DFT results

compound, system, theory, remark, result
polar orthorhombic (Pca21) ZrO2 with Ga on 6.25% of the cation sites and compensating vacancies on 1.56% of the O sites, "(001) film, -2% epitaxial strain, one Zr30Ga2O63 SQS supercell", DFT-r2SCAN, not checked against measurements, "⟨ε^S⟩, static relative permittivity 27.2; low-frequency dielectric constant along the growth direction at constant strain 35.2; orientationally averaged ε_∞ 4.98; long-axis (a) static dielectric constant, strain-clamped 20.8; static dielectric constant along b at fixed strain 25.6; static dielectric tensor component ε_33 at fixed strain, with 3 along the polar axis c 35.2"
wurtzite GaN co-doped with Zn (16.7% of cation sites) and Si (16.7% of cation sites), "(0001) film, ε_xx = ε_yy = +2%, single SQS cell (Ga32Zn8Si8N48), single ferroelectric domain", DFT-PBEsol, not checked against measurements, second-order elastic constant C11 301 GPa; second-order elastic constant C12 98 GPa; second-order elastic constant C13 89 GPa; second-order elastic constant C33 336 GPa; second-order elastic constant C44 91 GPa
gas-phase reaction Y(OEt)3 + NH3 → Y(NH2)(OEt)2 + EtOH, -, PBE0-D3(BJ), not checked against measurements, ΔH_rxn at 298 K 78.4 kJ mol⁻¹; reaction entropy at 298 K and 1 bar 18 J/(mol K)
a-InGaZnO (In:Ga:Zn = 3:1:2), "Zn atom (neighbours O at 1.91, 1.94, 2.00 and 2.04 Å; nearest metal In at 3.05 Å; 4.03 Å from the defect) at interstitial H (charge 0; as H on metal; nearest metals Zn at 1.9 Å, In at 2.1 Å, In at 2.4 Å, Zn at 2.8 Å and In at 3.3 Å)", DFT-r2SCAN, a learned potential made the glass; the structure isn't a minimum in HSE06; this form is never the stable one in HSE06, spin-up minus spin-down s-electron count in the atomic PAW sphere -0.001 electrons; spin-up minus spin-down p occupancy of the atom's PAW sphere 0.003 electrons; d spin density integrated over the atom's PAW sphere 0.012 electrons
gaseous TeBr2, name: tellurium dibromide, ωB97X-D3(BJ), -, "harmonic vibrational wavenumber (mode 1 of 3, in increasing order) 88 cm^-1; harmonic vibrational wavenumber (mode 2 of 3, in increasing order) 280 cm^-1; harmonic vibrational wavenumber (mode 3 of 3, in increasing order) 285 cm^-1"
H/Si(100)-(2×1) with H-Si-Si-H dimers, "etch step (*Si)2(*SiH)CF + HF(g) → (*Si)2CHF + *SiHF (HF breaking the C-Si dimer bond; C in place of the reacting Si atom), 1.18 nm² surface cell", RPBE//r²SCAN+rVV10, not checked against measurements, energy change on adsorption of the intact reactant (negative if bound) -0.05 eV; product energy relative to the separated reactants -1.69 eV
Al substitutional for W at the C11b WSi2 (211) twin boundary, area per solute atom of 0.85 nm², DFT-r2SCAN, not checked against measurements, "ΔE_seg for the lowest-energy segregation site, bulk WSi2 substitutional reference (negative = attractive) -1.54 eV"
gas-phase fragmentation of the CF3CHF⁻ anion to CF3CH⁻ and atomic fluorine, "parent molecule: 1,2,2,2-tetrafluoroethyl radical", ωB97M-V//ωB97X-D3(BJ), not checked against measurements, 0 K dissociation energy 4.69 eV